First-principles data

A Sb_{Zn} center in wurtzite ZnO (overall spin moment 0 μB when the defect charge is +3, 1 μB when it is +2, metastable arrangement when it is +2) was studied in r2SCAN + one-dimensional multiphonon theory with HSE06 coupling (remark: one charge is never the lowest (negative U); from an extrapolated curve; near or past the s-wave limit, so it only shows fast capture; such values missed their lab check badly, and real capture can be far faster), where its direct multiphonon capture cross-section at 300 K (electron capture at charge +3) equals 2.3e-11 cm². Within PBE0-D3(BJ)//ωB97X-D3(BJ), the gas-phase dissociative electron attachment e⁻ + AsCl2(hmds) → AsCl(hmds) + Cl⁻ (hmds: bis(trimethylsilyl)amido) (remark: not checked against measurements) is found to have a thermochemical threshold energy at 0 K of -0.30 eV.